Calculated properties

crystal; case; method; remark; result
In-Zn-O in the amorphous phase (In:Zn at. ratio 1:2); "Zn atom (bonded to 3 O and 1 H; to 4 O without the defect; 1.67 Å from the defect) at an O vacancy holding one H (charge -1; as H on metal; the missing O was bonded to 4 Zn; nearest metals Zn at 1.7 Å, Zn at 1.8 Å, Zn at 2.3 Å, Zn at 3.2 Å and Zn at 3.4 Å)"; LAK on r²SCAN geometries; "such values missed their lab check; a learned potential made the glass; it may ionize in a larger cell; metals trap two of the electrons, and in HSE06 such forms are almost never as stable as charge +1; includes a lasting rearrangement of the glass; the sign means little, as η is near 1"; C_Q(⁶⁷Zn) 12.3 MHz
amorphous phase of In-Ga-Zn-O with 5:1:3 cation stoichiometry; "Zn atom (bonded to 4 O; 2.75 Å from the defect) at an O vacancy (charge +2; the missing O was bonded to 2 In and 2 Zn; nearest metals In at 2.1 Å, Zn at 2.4 Å, In at 2.5 Å, Zn at 2.7 Å and Zn at 2.9 Å)"; r²SCAN; "such values missed their lab check; a learned potential made the glass; includes a lasting rearrangement of the glass"; "C_Q(⁶⁷Zn) 29.3 MHz; asymmetry parameter of the nuclear quadrupole interaction 0.71"
Ga-Zn-O in the amorphous phase (Ga:Zn at. ratio 1:5); "Zn atom (with a share of the trapped electrons; neighbours O at 1.99, 2.01 and 2.13 Å; nearest metal Zn at 2.48 Å; 1.72 Å from the defect) at an O vacancy holding one H (charge -1; as H on metal; the missing O was bonded to 4 Zn; nearest metals Zn at 1.6 Å, Zn at 1.7 Å, Zn at 1.7 Å, Zn at 2.2 Å and Zn at 3.5 Å)"; r²SCAN; "such values missed their lab check; a learned potential made the glass; metals trap two of the electrons, and in HSE06 such forms are almost never as stable as charge +1"; "C_Q(⁶⁷Zn) 17.9 MHz; asymmetry parameter of the nuclear quadrupole interaction 0.71"
Ga-Zn-O in the amorphous phase (Ga:Zn at. ratio 1:2); "Zn atom (neighbours O at 1.90, 1.96 and 2.00 Å; H at 1.67 Å; nearest metal Zn at 3.01 Å; 1.67 Å from the defect) at interstitial H (charge -1; as H on metal; nearest metals Zn at 1.7 Å, Zn at 1.8 Å, Zn at 2.7 Å, Zn at 3.0 Å and Zn at 3.3 Å)"; LAK on r²SCAN geometries; "such values missed their lab check; a learned potential made the glass; usually not the lowest form at this charge; includes a lasting rearrangement of the glass"; "C_Q(⁶⁷Zn) -10.6 MHz; asymmetry parameter of the nuclear quadrupole interaction 0.84"
In-Zn-O in the amorphous phase (In:Zn at. ratio 1:5); "Zn atom (bonded to 4 O; 3.90 Å from the defect) at an O vacancy holding one H (charge +1; as H on metal; the missing O was bonded to 4 Zn; nearest metals Zn at 1.9 Å, Zn at 2.0 Å, Zn at 2.1 Å, Zn at 2.1 Å and Zn at 3.5 Å)"; HSE06 on r²SCAN geometries; "such values missed their lab check; a learned potential made the glass"; C_Q(⁶⁷Zn) -24.9 MHz
amorphous phase of In-Ga-Zn-O with 3:1:1 cation stoichiometry; "Zn atom (bonded to 4 O; 3.29 Å from the defect) at an O vacancy (charge +2; the missing O was bonded to 4 In; nearest metals In at 2.2 Å, In at 2.4 Å, In at 2.5 Å, In at 2.8 Å and Zn at 3.3 Å)"; HSE06 on r²SCAN geometries; "such values missed their lab check; a learned potential made the glass; includes a lasting rearrangement of the glass"; C_Q(⁶⁷Zn) -13.4 MHz
amorphous phase of In-Ga-Zn-O with 1:1:2 cation stoichiometry; "Zn atom (bonded to 5 O; to 4 O without the defect; 2.45 Å from the defect) at an O vacancy with one H 4.8 Å away (charge -1; as H on metal; the missing O was bonded to 1 In and 2 Zn; the metals nearest to the vacant site are In at 1.4 Å, Zn at 2.0 Å, Zn at 2.5 Å, Zn at 3.1 Å and Zn at 3.3 Å)"; HSE06 on r²SCAN geometries; "such values missed their lab check; a learned potential made the glass; metals trap two of the electrons, and in HSE06 such forms are almost never as stable as charge +1"; C_Q(⁶⁷Zn) 31.8 MHz
Ga-Zn-O in the amorphous phase (Ga:Zn at. ratio 1:1); Zn atom (bonded to 5 O at 1.98 to 2.35 Å), defect-free quenched configuration #5; LAK on r²SCAN geometries; "such values missed their lab check; a learned potential made the glass"; C_Q(⁶⁷Zn) -23.2 MHz
In-Zn-O in the amorphous phase (In:Zn at. ratio 1:3); Zn atom (bonded to 4 O at 1.97 to 2.03 Å), defect-free quenched configuration #6; r²SCAN with semicore states; "such values missed their lab check; a learned potential made the glass"; C_Q(⁶⁷Zn) 16.6 MHz
In-Zn-O in the amorphous phase (In:Zn at. ratio 2:1); Zn atom (bonded to 4 O at 1.97 to 2.09 Å), defect-free quenched configuration #3; LAK on r²SCAN geometries; "such values missed their lab check; a learned potential made the glass; the sign means little, as η is near 1"; C_Q(⁶⁷Zn) 21.8 MHz
amorphous phase of In-Ga-Zn-O with 2:3:1 cation stoichiometry; "Zn atom (bonded to 4 O; 2.24 Å from the defect) at an O vacancy holding one H (charge +1; as H on metal; the missing O was bonded to 1 In, 2 Ga and 1 Zn; nearest metals Ga at 1.8 Å, Zn at 2.2 Å, In at 2.4 Å, Ga at 3.1 Å and Zn at 3.5 Å)"; LAK on r²SCAN geometries; "such values missed their lab check; a learned potential made the glass; includes a lasting rearrangement of the glass"; C_Q(⁶⁷Zn) 20.4 MHz
amorphous phase of In-Ga-Zn-O with 5:1:6 cation stoichiometry; "Zn atom (bonded to 4 O; 3.66 Å from the defect) at an O vacancy with one H 2.5 Å away (charge -1; as H on metal; the missing O was bonded to 3 In; the metals nearest to the vacant site are In at 1.9 Å, In at 2.2 Å, In at 2.4 Å, In at 2.5 Å and Ga at 3.6 Å)"; LAK on r²SCAN geometries; "such values missed their lab check; a learned potential made the glass; it may ionize in a larger cell; metals trap two of the electrons, and in HSE06 such forms are almost never as stable as charge +1; includes a lasting rearrangement of the glass"; C_Q(⁶⁷Zn) 14.8 MHz
amorphous Ga-Zn oxide (Ga:Zn = 2:1); Zn atom (bonded to 4 O at 1.90 to 2.04 Å), defect-free, quenched sample 7; r²SCAN with semicore states; "such values missed their lab check; a learned potential made the glass"; C_Q(⁶⁷Zn) 25.8 MHz
amorphous phase of In-Ga-Zn-O with 2:1:3 cation stoichiometry; "Zn atom (bonded to 4 O; 2.24 Å from the defect) at an O vacancy (charge +2; the missing O was bonded to 1 Ga and 3 Zn; nearest metals Zn at 2.2 Å, Ga at 2.2 Å, Zn at 2.2 Å, Zn at 2.6 Å and Ga at 3.2 Å)"; r²SCAN; "such values missed their lab check; a learned potential made the glass; includes a lasting rearrangement of the glass"; "C_Q(⁶⁷Zn) 47.8 MHz; asymmetry parameter of the nuclear quadrupole interaction 0.31"
amorphous In-Ga-Zn oxide (In:Ga:Zn = 1:3:6); "Zn atom (bonded to 4 O; to 5 O without the defect; 2.54 Å from the defect) at an O vacancy (charge 0; the missing O was bonded to 1 Ga and 3 Zn; nearest metals Ga at 1.4 Å, Zn at 1.7 Å, Zn at 1.8 Å, Zn at 2.5 Å and Zn at 3.5 Å)"; LAK on r²SCAN geometries; "such values missed their lab check; a learned potential made the glass"; C_Q(⁶⁷Zn) 14.2 MHz
amorphous phase of In-Ga-Zn-O with 10:1:1 cation stoichiometry; "Zn atom (bonded to 4 O; 2.81 Å from the defect) at interstitial H (charge +1; as a hydroxyl; nearest metals In at 2.8 Å, Zn at 2.8 Å, In at 2.9 Å, Ga at 3.4 Å and In at 3.7 Å)"; HSE06 on r²SCAN geometries; "such values missed their lab check; a learned potential made the glass; includes a lasting rearrangement of the glass"; C_Q(⁶⁷Zn) 32.5 MHz
amorphous phase of In-Ga-Zn-O with 1:4:1 cation stoichiometry; "Zn atom (bonded to 4 O; 3.91 Å from the defect) at an O vacancy holding two H (charge +2; as one H on metal and a hydroxyl; the missing O was bonded to 1 In, 1 Ga and 2 Zn; nearest metals Zn at 1.9 Å, Zn at 2.0 Å, Ga at 2.2 Å, In at 2.4 Å and Ga at 3.5 Å)"; HSE06 on r²SCAN geometries; "such values missed their lab check; a learned potential made the glass; the structure isn't a minimum in HSE06"; C_Q(⁶⁷Zn) -27.6 MHz
amorphous phase of In-Ga-Zn-O with 2:1:2 cation stoichiometry; "Zn atom (bonded to 4 O; 3.28 Å from the defect) at an O vacancy holding two H (charge +2; as one H on metal and a hydroxyl; the missing O was bonded to 2 In and 1 Zn; nearest metals In at 1.8 Å, Zn at 2.5 Å, Zn at 2.7 Å, In at 2.8 Å and Zn at 3.2 Å)"; HSE06 on r²SCAN geometries; "such values missed their lab check; a learned potential made the glass; the structure isn't a minimum in HSE06; includes a lasting rearrangement of the glass; the sign means little, as η is near 1"; C_Q(⁶⁷Zn) 11.3 MHz
amorphous In-Ga-Zn oxide (In:Ga:Zn = 1:1:4); "Zn atom (bonded to 4 O; 2.94 Å from the defect) at an O vacancy with one H 4.2 Å away (charge -1; as H on metal; the missing O was bonded to 4 Zn; the metals nearest to the vacant site are Zn at 1.5 Å, Zn at 1.7 Å, In at 2.1 Å, Zn at 2.7 Å and Zn at 3.3 Å)"; LAK on r²SCAN geometries; "such values missed their lab check; a learned potential made the glass; it may ionize in a larger cell; metals trap two of the electrons, and in HSE06 such forms are almost never as stable as charge +1"; C_Q(⁶⁷Zn) -14.8 MHz
amorphous InGaZnO4; "Zn atom (bonded to 4 O; 2.34 Å from the defect) at an O vacancy with one H 2.3 Å away (charge -1; as H on metal; the missing O was bonded to 1 In and 2 Ga; the metals nearest to the vacant site are Ga at 1.5 Å, Zn at 1.6 Å, Zn at 2.3 Å, Ga at 2.5 Å and Ga at 3.0 Å)"; HSE06 on r²SCAN geometries; "such values missed their lab check; a learned potential made the glass; metals trap two of the electrons, and in HSE06 such forms are almost never as stable as charge +1; the sign means little, as η is near 1"; C_Q(⁶⁷Zn) 30.1 MHz